First-principles data

At the DFT (r2SCAN) level, TiN (Fm-3m) (in shear on (001) along [100], other stresses relaxed) shows an interatomic distance of the most elongated Ti-N neighbor pair at 0% applied shear strain of 2.116 angstrom, an interatomic distance of the most elongated Ti-N neighbor pair at 1.4% applied shear strain of 2.116 angstrom, an interatomic distance of the most elongated Ti-N neighbor pair at 3.5% applied shear strain of 2.118 angstrom, an interatomic distance of the most elongated Ti-N neighbor pair at 7% applied shear strain of 2.124 angstrom, an interatomic distance of the most elongated Ti-N neighbor pair at 10.5% applied shear strain of 2.134 angstrom and an interatomic distance of the most elongated Ti-N neighbor pair at 14% applied shear strain of 2.151 angstrom.